YGaN$_2$ (No. 33) (bands: hse06, direction: fastest, kelvin: 300, field: 100, length: 50) was studied in ensemble Monte Carlo (on r²SCAN's valleys corrected by HSE06), where its maximum of the electron velocity–field curve equals 1.68 10⁷ cm/s, its E-field to attain 90% of max. electron velocity equals 130 kV/cm, its electron peak-velocity field equals 210 kV/cm, its percentage fall in electron velocity from its maximum on doubling the field equals 31 %, its electron drift velocity at 100 kV/cm equals 1.39 10⁷ cm/s and its electron ⟨E⟩ at 100 kV/cm equals 0.070 eV.
YSc$_3$S$_6$ (No. 11) was studied in AMSET (on r²SCAN's bands), where its μ$_n$ (photodiode) equals 32.1 cm2/V·s and its hole mobility in the photodiode equals 47.7 cm2/V·s.
Within a photodiode's simulation (drift-diffusion, with HSE06's gap and AMSET on r²SCAN's bands), In4Te3 (Pnnm) is found to have a photodiode 3 dB bandwidth of 6.63 GHz, a bandwidth-efficiency product of 6.63 GHz, a J$_{sat}$ of 889.9 A/cm² and a QE at 670 nm of 100 %.
Ag$_2$AlBS$_4$ (No. 82) was studied in HSE06, where its formation energy per atom equals -0.61 eV/atom.
chalcopyrite LiAlTe$_2$ was studied in HSE06, where its maximum directional lattice thermal conductivity κ$_{lat}$ at T = 300 K (BTE with HSE06 force constants) equals 8.84 W m⁻¹ K⁻¹.
RbKTe (P4/nmm) was studied in HSE06+D3, where its calculated lowest direct bandgap equals 2.81 eV, its theoretical density equals 3.44 g/cc and its E$_{compound}$ − E$_{competing}$ phases equals 36 meV per atom.
Within r²SCAN, YSc2N3 (P-3m1) is found to have a κ$_{lat}$ along the a axis at 300 K from the phonon Boltzmann equation in r2SCAN of 16.41 W m⁻¹ K⁻¹, a κ$_L$ along b at 300 K (r2SCAN, phonon BTE) of 16.41 W m⁻¹ K⁻¹, a κ$_L$ along c at 300 K (r2SCAN-BTE) of 14.85 W m⁻¹ K⁻¹, a phonon mean free path at 50% cumulative lattice thermal conductivity at 300 K (BTE, r2SCAN) of 39.7 nm, a r2SCAN-BTE orientationally averaged lattice thermal conductivity at 300 K in the isotopically pure limit of 15.89 W m⁻¹ K⁻¹ and a four-phonon (4ph) share of scattering among the phonons responsible for heat transport at 300 K from the Peierls–Boltzmann equation in r2SCAN of 5.5 %.
Ca3PbSe4 (Pm-3m) was studied in HSE06, where its calculated lowest direct bandgap equals 1.43 eV.
Within r²SCAN, Cu3TaTe4 (P-43m) is found to have an ε$_{inf}$ of 8.85.
Within r²SCAN, ScRuB$_2$ (No. 62) is found to have a calculated electronic band gap of 0.00 eV.
C14 YMg$_2$ was studied in r²SCAN, where its calculated electronic band gap equals 0.00 eV.
Within r²SCAN, from the optical spectrum, Ti$_2$SnN (No. 194) is found to have a Drude plasma frequency of 5.03 eV.